Ag3Sn(100) slab (Imm2), 9.4 Å thick layer
functional: HLE17
WF: 4.76 eV

Ru3Ir3Co(11-20) slab (R3m), 6.7 Å thick layer
functional: GGA-PBEsol
WF: 4.60 eV

Pt3AgCu8, (001) slab, roughly 13 Å in thickness, a {111} face of the cubic parent, outermost copper substituted with iridium
functional: r²SCAN
remark: doubtful: the cells may differ in a second way, such as a distortion that only some of them made, so their differences needn't come from the stated change
WF: 5.57 eV

ZrPd2Cu(100) slab (I4/mmm), 3.9 Å thick layer
functional: GGA-PBEsol
WF: 4.30 eV

cubic titanium trialuminide(111) slab, 6.8 Å thick layer
functional: HSE
remark: doubtful
WF: 4.54 eV

NbWO4 (I41md), (110) surface, 7.3 Å film
functional: GGA-PBEsol
WF: 4.88 eV

Sr8MgIn2 (Immm), (010) surface, 9.6 Å film
functional: GGA-PBEsol
WF: 2.54 eV

ZrSHBr, neutral S-on-Br antisite in a sheet, 48-atom supercell
functional: r2SCAN+rVV10
remark: doubtful
WF: 6.98 eV

Ta2Nb2CrN5 (I4mm), (110) surface, 8.6 Å film
functional: BEEF-vdW
remark: not the ground state
WF: 3.42 eV

MgHfAs2, (11-20) slab, roughly 8 angstroms thick, using the ordered phase's crystallographic axes, outermost arsenic atoms replaced by bismuth
functional: TASK
WF: 3.87 eV

Ni2ZrGe2 (I4/mmm), (100) surface, 7.6 Å film
functional: GGA-PBEsol
WF: 4.58 eV

Ga2Al(001) slab (P4/mmm), 12.2 Å thick layer
functional: r2SCAN+D3(BJ)
WF: 4.43 eV